Computed values

HSE06+SOC predicts that the junction between AlSb0.25P0.75 and In0.125Al0.5625Ga0.3125As0.625P0.375 on GaAs(001) has a conduction band offset (In0.125Al0.5625Ga0.3125As0.625P0.375 relative to AlSb0.25P0.75) of 0.366 eV, a valence band offset (AlSb0.25P0.75 relative to In0.125Al0.5625Ga0.3125As0.625P0.375) of 0.092 eV, a calculated band gap of AlSb0.25P0.75 of 1.504 eV and a calculated band gap of In0.125Al0.5625Ga0.3125As0.625P0.375 of 1.962 eV. a dielectric-dependent hybrid+SOC gives the junction between KTaO3 and PbTi0.5Sn0.5O3 on PbTi0.5Sn0.5O3(001) (remark: this method failed a lab check: barrier for electrons) a conduction band offset (PbTi0.5Sn0.5O3 relative to KTaO3) of 0.418 eV. HSE06+SOC predicts that the junction between In0.6875Al0.125Ga0.1875As and GaSb on GaSb(001) has a conduction band offset (GaSb relative to In0.6875Al0.125Ga0.1875As) of 0.713 eV, a valence band offset (In0.6875Al0.125Ga0.1875As relative to GaSb) of -0.525 eV, a calculated band gap of In0.6875Al0.125Ga0.1875As of 0.401 eV and a calculated band gap of GaSb of 0.589 eV. a dielectric-dependent hybrid+SOC gives KTa0.5Nb0.5O3/La0.5Bi0.5GaO3 on La0.5Bi0.5GaO3(001) (remark: this method failed a lab check: barrier for electrons) a conduction band offset (La0.5Bi0.5GaO3 relative to KTa0.5Nb0.5O3) of 1.458 eV.